the (010) Y16Mo15O48Te surface [P-1, No. 2] was studied in r2SCAN+U, where its surface energy γ equals 1.44 J/m2.
The (101) surface of Ag2BeGeSe4 [I-4] (another cut) was studied in r2SCAN+rVV10, where its surface energy γ equals 0.54 J/m2.